Computed values

We ran ωB97X-D3(BJ) on gaseous Pt(CH3CH(CH3)O)Cl(CO)2 and found that its net dipole moment is 3.74 D. We ran PBE0-D3(BJ) on gaseous [CoI2]2 (remark: a ground state's spin is unsure) and found that its permanent electric dipole moment is 0.19 D, its E(HOMO) is -7.63 eV, its theoretical H-L gap is 3.98 eV, its ZPE correction to the electronic energy is 8.3 kJ mol⁻¹, its standard-state entropy at 298 K is 492 J/(mol K) and its calculated harmonic wavenumber of the strongest IR absorption band is 285 cm-1. We ran ωB97X-D3(BJ) on gaseous MoH2(HCOO)Cp (remark: a ground state's spin is unsure) and found that its net dipole moment is 3.00 D. When gaseous CuBr is calculated with PBE0-D3(BJ), the permanent electric dipole moment is 4.65 D, the E(HOMO) is -7.24 eV, the theoretical H-L gap is 4.27 eV, the ZPE correction to the electronic energy is 1.9 kJ mol⁻¹, the standard-state entropy at 298 K is 248 J/(mol K) and the calculated harmonic wavenumber of the strongest IR absorption band is 310 cm-1. When gaseous RuO3(N(SiH3)2)(OH) is calculated with ωB97X-V (remark: a species has a lower, rearranged form), the net dipole moment is 1.85 D. When gaseous AlMe2(CH2tBu) (name: dimethyl(neopentyl)aluminium) is calculated with ωB97M-V without VV10//ωB97X-D3(BJ), the net dipole moment is 0.10 D. When gaseous Si(CH3)2(N(CH3)2)(Si(OSiH3)3) is calculated with ωB97X-D3(BJ), the net dipole moment is 2.24 D. When gaseous Cu(acnac) (acnac: 4-methylamino-3-penten-2-onato) is calculated with PBE0-D3(BJ), the permanent electric dipole moment is 2.54 D, the E(HOMO) is -5.78 eV, the theoretical H-L gap is 4.91 eV, the ZPE correction to the electronic energy is 402.4 kJ mol⁻¹, the standard-state entropy at 298 K is 419 J/(mol K) and the calculated harmonic wavenumber of the strongest IR absorption band is 1546 cm-1. When an isolated pair of neutral Ar and Ba atoms (lowest electronic state found, positive if the Ba end is positive) is calculated with scalar-relativistic r²SCAN, the dipole moment function μ(R) at R = 2 Å is -0.26 D, the dipole moment function μ(R) at R = 2.2 Å is -0.78 D, the dipole moment function μ(R) at R = 2.4 Å is -1.33 D, the dipole moment function μ(R) at R = 2.6 Å is -1.78 D, the dipole moment function μ(R) at R = 2.8 Å is -2.06 D and the dipole moment function μ(R) at R = 3 Å is -2.17 D. When gaseous Zr(C11H19O4)2(OtBu)2 (C11H19O4 has SMILES CC(C)(C)OC(=O)C=C([O-])OC(C)(C)C) (from the crystal with space group P-1, 4 formula units per primitive cell, an ordered model of a disordered crystal) is calculated with rev-vdW-DF2, the permanent electric dipole moment (μ) is 0.35 D and the average zirconium–oxygen bond length is 2.097 angstrom. When an isolated pair of neutral Na and Pd atoms (lowest electronic state found, positive if the Pd end is positive) is calculated with scalar-relativistic r²SCAN, the dipole moment function μ(R) at R = 0.2 Å is -0.65 D, the dipole moment function μ(R) at R = 0.25 Å is -1.13 D, the dipole moment function μ(R) at R = 0.3 Å is -1.54 D, the dipole moment function μ(R) at R = 0.35 Å is -1.99 D, the dipole moment function μ(R) at R = 0.4 Å is -3.77 D and the dipole moment function μ(R) at R = 0.45 Å is 1.77 D. When gaseous Ga(C4H11N)H3 (C4H11N has SMILES CC(C)(C)N) (from the crystal with space group Pnma, 4 formula units per primitive cell) is calculated with rev-vdW-DF2, the permanent electric dipole moment (μ) is 5.21 D and the average gallium–nitrogen bond length is 2.163 angstrom. When the Rh–Cd pair (neutral atoms, isolated) (lowest electronic state found, positive when Cd carries the partial positive charge) is calculated with scalar-relativistic r²SCAN, the dipole moment function μ(R) at R = 2.4 Å is -0.27 D. When gaseous MoOCl3F is calculated with ωB97X-D3(BJ), the net dipole moment is 0.48 D. When gaseous IrF2Cl2 (name: dichlorodifluoroiridium) is calculated with ωB97M-V without VV10//ωB97X-D3(BJ), the net dipole moment is 0.00 D. When gaseous Mo(CH2SiH2CH2SiH2Cl)Cl4 is calculated with ωB97X-D3(BJ), the net dipole moment is 1.30 D. When gaseous ZrCl2Br2 (name: dibromodichlorozirconium) is calculated with ωB97M-V without VV10//ωB97X-D3(BJ), the net dipole moment is 0.11 D. We ran PBE0-D3(BJ) on gaseous [GaCl2(NEtMe)]2 and found that its permanent electric dipole moment is 1.18 D, its E(HOMO) is -8.26 eV, its theoretical H-L gap is 7.49 eV, its ZPE correction to the electronic energy is 606.0 kJ mol⁻¹, its standard-state entropy at 298 K is 618 J/(mol K) and its calculated harmonic wavenumber of the strongest IR absorption band is 432 cm-1. We ran PBE0-D3(BJ) on gaseous WF5(NEt2) and found that its permanent electric dipole moment is 5.80 D, its E(HOMO) is -8.12 eV, its theoretical H-L gap is 4.46 eV, its ZPE correction to the electronic energy is 398.0 kJ mol⁻¹, its standard-state entropy at 298 K is 497 J/(mol K) and its calculated harmonic wavenumber of the strongest IR absorption band is 677 cm-1. We ran PBE0-D3(BJ) on gaseous CrO2H2 and found that its permanent electric dipole moment is 2.05 D, its E(HOMO) is -9.90 eV, its theoretical H-L gap is 5.54 eV, its ZPE correction to the electronic energy is 55.2 kJ mol⁻¹, its standard-state entropy at 298 K is 266 J/(mol K) and its calculated harmonic wavenumber of the strongest IR absorption band is 1159 cm-1. When gaseous Sn(SiH3)4 (name: tetrakis(silyl)tin) is calculated with ωB97M-V without VV10//ωB97X-D3(BJ), the net dipole moment is 0.00 D. When gaseous [Cu(OH)]2 is calculated with PBE0-D3(BJ), the permanent electric dipole moment is 5.55 D, the E(HOMO) is -6.22 eV, the theoretical H-L gap is 3.09 eV, the ZPE correction to the electronic energy is 72.6 kJ mol⁻¹, the standard-state entropy at 298 K is 346 J/(mol K) and the calculated harmonic wavenumber of the strongest IR absorption band is 790 cm-1. We ran PBE0-D3(BJ) on gaseous AlCl(OiPr)2 and found that its permanent electric dipole moment is 2.19 D, its E(HOMO) is -8.10 eV, its theoretical H-L gap is 7.48 eV, its ZPE correction to the electronic energy is 523.0 kJ mol⁻¹, its standard-state entropy at 298 K is 484 J/(mol K) and its calculated harmonic wavenumber of the strongest IR absorption band is 1211 cm-1. When gaseous AlH2(OMe) is calculated with PBE0-D3(BJ), the permanent electric dipole moment is 0.88 D, the E(HOMO) is -8.11 eV, the theoretical H-L gap is 7.05 eV, the ZPE correction to the electronic energy is 144.9 kJ mol⁻¹, the standard-state entropy at 298 K is 295 J/(mol K) and the calculated harmonic wavenumber of the strongest IR absorption band is 785 cm-1. We ran PBE0-D3(BJ) on gaseous VCl3(OEt) and found that its permanent electric dipole moment is 3.46 D, its E(HOMO) is -7.55 eV, its theoretical H-L gap is 3.63 eV, its ZPE correction to the electronic energy is 195.8 kJ mol⁻¹, its standard-state entropy at 298 K is 437 J/(mol K) and its calculated harmonic wavenumber of the strongest IR absorption band is 1084 cm-1. We ran PBE0-D3(BJ) on gaseous Al(Me-amd)I2 (Me-amd: N,N'-dimethylacetamidinate) and found that its molecular dipole is 6.63 D, its HOMO energy (E$_{HOMO}$) is -6.81 eV, its theoretical H-L gap is 6.16 eV, its zero-point correction is 352.5 kJ mol⁻¹ and its S$_m$° (T = 298 K) is 500 J/(mol K). We ran ωB97M-V without VV10//ωB97X-D3(BJ) on gaseous BH(CO) (name: carbonylhydridoboron) and found that its net dipole moment is 1.47 D. When the Ne–Au pair (neutral atoms, isolated) (lowest electronic state found, positive when Au carries the partial positive charge) is calculated with scalar-relativistic r²SCAN, the dipole moment function μ(R) at R = 0.6 Å is -0.66 D, the dipole moment function μ(R) at R = 0.7 Å is -1.81 D, the dipole moment function μ(R) at R = 0.8 Å is -2.68 D, the dipole moment function μ(R) at R = 0.9 Å is -2.37 D, the dipole moment function μ(R) at R = 1 Å is -1.81 D and the dipole moment function μ(R) at R = 1.1 Å is -1.50 D. We ran ωB97M-V without VV10//ωB97X-D3(BJ) on gaseous V(SiH3)3 (name: tris(silyl)vanadium) and found that its net dipole moment is 4.25 D. When gaseous CF3 is calculated with PBE0-D3(BJ), the permanent electric dipole moment is 0.27 D, the E(HOMO) is -7.96 eV, the theoretical H-L gap is 5.58 eV, the ZPE correction to the electronic energy is 32.3 kJ mol⁻¹, the standard-state entropy at 298 K is 264 J/(mol K) and the calculated harmonic wavenumber of the strongest IR absorption band is 1281 cm-1. We ran ωB97M-V without VV10//ωB97X-D3(BJ) on gaseous Zn(OEt)2 (name: diethoxozinc) and found that its net dipole moment is 1.97 D. We ran rev-vdW-DF2 on gaseous MoOF4 (from the crystal with space group P21/c, 8 formula units per primitive cell) and found that its permanent electric dipole moment (μ) is 0.02 D and its lowest harmonic frequency ω$_{min}$ is 89 cm-1.